| crystal | case | method | remark | removal energy (at the easiest site found, with any ligands taken from the surface) [eV] |
|---|---|---|---|---|
| amorphous Si₃N₄ with NH₂ and NH (rearranged, 6.9 HCl adsorbed per nm²) | removal of one surface atom as NH3(g), 1.16 nm² cell | r2SCAN+rVV10 | not checked against measurements; a rebuilt layer, which a real surface needn't reach; an upper bound; one patch of a glass that a learned potential made | 1.36 |
| initially bare Si0.5Ge0.5(100), with buckled dimers (p(2×2)), after adsorbing 4.9 HF per nm² | removal of one surface atom as GeH(g), 1.23 nm² cell | RPBE//r2SCAN+rVV10 | not checked against measurements; a rebuilt layer, which a real surface needn't reach; an upper bound; one random arrangement of the alloy | 3.80 |
| rearranged F-bearing amorphous HfO₂ surface at an adsorbed HF coverage of 3.3 nm⁻² | removal of one surface atom as HfF4(g), 1.20 nm² cell | rev-vdW-DF2//r2SCAN+rVV10 | not checked against measurements; a rebuilt layer, which a real surface needn't reach; an upper bound; one patch of a glass that a learned potential made | 3.49 |
| bare InP(110) following chlorine adsorption, 2.7 × 10¹⁴ cm⁻² Cl added | removal of one surface atom as InCl(g), 1.47 nm² cell | r2SCAN+rVV10 | not checked against measurements; a rebuilt layer, which a real surface needn't reach; an upper bound | 2.60 |
| initially bare Al(111), after adsorbing 3.6 Br per nm² | removal of one surface atom as AlBr3(g), 0.83 nm² cell | rev-vdW-DF2//r2SCAN+rVV10 | not checked against measurements; an upper bound | 1.43 |
| Si(100)-(2×1) with mixed OH/H termination (one OH and one H on every dimer, all OH on a common side of the row) in which 3.4 OH/nm² have been swapped for F | removal of one surface atom as SiF2(g), 1.18 nm² cell | HSE06//r2SCAN+rVV10 | not checked against measurements; an upper bound | 5.12 |
| initially bare Ge(100), with buckled dimers (p(2×2)), after adsorbing 6.3 Cl per nm² | removal of one surface atom as GeCl2(g), 1.28 nm² cell | RPBE//r2SCAN+rVV10 | not checked against measurements; an upper bound | 1.76 |
| F/diamond(100), coverage 2.0 F nm⁻², adsorbed on the clean 2×1 reconstruction with symmetric dimers | removal of one surface atom as CF(g), 1.01 nm² cell | RPBE//r2SCAN+rVV10 | not checked against measurements; an upper bound; its electronic state is in doubt; r2SCAN+rVV10's magnetism here may be an artefact | 7.69 |
| structurally rearranged OH-functionalized amorphous SiO₂ that has adsorbed 2.8 HF molecules per square nanometer | removal of one surface atom as SiF4(g), 1.45 nm² cell | rev-vdW-DF2//r2SCAN+rVV10 | not checked against measurements; a rebuilt layer, which a real surface needn't reach; an upper bound; one patch of a glass that a learned potential made | 9.78 |
| hydroxylated (0001) surface of wurtzite ZnO with 5.6 nm⁻² bridging OH, after Br-for-OH exchange of 1.8 nm⁻² | removal of one surface atom as ZnBr2(g), 1.08 nm² cell | HSE06//r2SCAN+rVV10 | not checked against measurements; a rebuilt layer, which a real surface needn't reach; an upper bound; the polar slab has an unscreened field | 4.12 |
| O-adsorbed Ru(0001) (θ = 11.9 O/nm², initially adsorbate-free surface) | removal of one surface atom as RuO3(g), 0.76 nm² cell | rev-vdW-DF2//r2SCAN+rVV10 | not checked against measurements; an upper bound | 6.91 |
| initially bare Ni(110), after adsorbing 1.5 H per nm² | removal of one surface atom as Ni(g), 0.68 nm² cell | RPBE//r2SCAN+rVV10 | not checked against measurements; an upper bound; its electronic state is in doubt | 4.43 |